Computed values

AgPt2Se4 (P2/m, monoclinic) was studied in r²SCAN, where its avg. Bader vol. (Ag) equals 22.0 Å^3, its avg. Bader vol. (Pt) equals 19.1 Å^3 and its avg. Bader vol. (Se) equals 24.1 Å^3.
(NH4)2CrF5·6H2O (P-3c1) was studied in r²SCAN+U+rVV10, where its Cr quadrupolar coupling constant CQ (absolute value) equals 2.09 MHz, its frequency of the uppermost Cr NQR line equals 1.05 MHz, its Vzz(O) equals -11.6 ×10²¹ V/m², its EFG asymmetry (O) equals 0.55, its O quadrupolar coupling constant CQ (absolute value) equals 7.19 MHz and its frequency of the uppermost O NQR line equals 2.05 MHz.
SrRh4B (P6/mmm, hexagonal) was studied in r²SCAN, where its R at λ = 450 nm equals 60 %, its R at λ = 550 nm equals 63 %, its R at λ = 633 nm equals 62 % and its R at λ = 650 nm equals 62 %.
Within r²SCAN, PbAl3(BO3)4 (R32, rhombohedral) is found to have a DOS at the Fermi level of 0.11 per eV per atom.
Within r²SCAN, Ni2As (P4/nmm, tetragonal) is found to have a heat of formation of -0.2 eV atom⁻¹.
PbSnTe2 (P4/mmm, tetragonal) was studied in r²SCAN+rVV10, where its Pb 6s orbital occupancy per atom equals 1.9, its barycentre of the filled part of the Pb 6s band referenced to the valence band edge Ev equals -8.36 eV, its Pb 6p orbital occupancy per atom equals 1.8, its Sn 5s orbital occupancy per atom equals 1.9, its barycentre of the filled part of the Sn 5s band referenced to the valence band edge Ev equals -6.67 eV and its Sn 5p orbital occupancy per atom equals 1.9.
Within r²SCAN, SrGe(AsO4)2 (C2/m, monoclinic) is found to have a shortest As–O distance of 1.65 Å, a shortest Ge–O distance of 1.84 Å and a shortest Sr–O distance of 2.57 Å.
Within HSE, neptunium tribromide (NpBr3) (P63/m, hexagonal) is found to have a computed minimum vertical gap between the valence and conduction bands of 3.71 eV.
Within r²SCAN, RaBi2F8 (C2/m) is found to have an energy offset between the first and second valence bands of 0.35 eV.
Within r²SCAN+rVV10, C9H17NO3 (P-1) is found to have a mean Bader effective charge QB of C of 0.32 e, a mean Bader effective charge QB of H of 0.12 e, a mean Bader effective charge QB of O of -1.22 e and a mean Bader effective charge QB of N of -1.32 e.
Within r²SCAN, Y2CoZn (P4/mmm, tetragonal) is found to have an avg. Bader vol. (Y) of 16.8 Å^3, an avg. Bader vol. (Co) of 24.6 Å^3 and an avg. Bader vol. (Zn) of 26.5 Å^3.
Tl2U2HfSe6 (C2/m, monoclinic) was studied in r²SCAN+rVV10, where its onset of opposite-spin states below the top of the valence band equals 1.44 eV and its width of the fully spin-polarized energy window above the CBM equals 0.30 eV.
LaCu2Sb2O4Te2 (I4/mmm, tetragonal) was studied in r²SCAN+rVV10, where its bare Drude plasma energy equals 2.71 eV, its minimum unscreened ħω_p over polarizations equals 0.70 eV, its energy of the lowest plasmon mode equals 1.40 eV, its above-plasmon transparency window width equals 0.00 eV, its opaque-surface solar absorptance α_sol equals 66 % and its visible light transmission (VLT) through a 10 nm film equals 61 %.
Within r²SCAN, SrZn5Ga7 (Imm2) is found to have an ε2^inter(3 eV) of 12 and an ε2^inter(5 eV) of 2.2.
Within r²SCAN+U shifted to the HSE06 gap, Pb4CrSb3O13 (R3m, rhombohedral) is found to have an ordinary refractive index at 589 nm of 2.32 and a real part of the refractive index for E ∥ c at 589 nm of 2.33.
magnesium dichromate (MgCr2O7) (P21, monoclinic) was studied in r²SCAN, where its hole effective mass at 6° from the a* axis equals 7.2 m_0, its effective mass of holes in the b direction equals 7.3 m_0 and its hole effective mass mh* at 6° from [001] equals 26 m_0.